With DD-RSH-CAM, we obtain for a Pd_Ba center in tetragonal barium titanium oxide (remark: the perfect host is probably unstable at 0 K) an emission width at 300 K (electron capture at charge +1) of 0.71 eV.